Compound & Space group & System & Theory & Remark & Result \\
\hline
AgAuIn4 & Amm2 & - & r2SCAN meta-GGA & - & calculated band gap 0.00 eV \\
SnTe2 & P-3m1, No. 164 & - & PBEsol+D3(BJ) & - & density of states within about 0.2 eV of the Fermi level 0.561 states/eV per atom; mean Fermi velocity 8.364 10⁵ m/s \\
Ge3SeTe2 & Pmmn & -1% biaxial strain in the (100) plane & MACE-MPA-0 (machine-learned potential) & - & energy relative to the unstrained cell 1.348 meV/atom; mean in-plane stress, positive in tension -0.834 GPa \\
PuRh2Si2 & I4/mmm, No. 139 & (100) in-plane biaxial strain of +3% & rVV10 & not the ground state & magnetic moment 1.08 μB/atom \\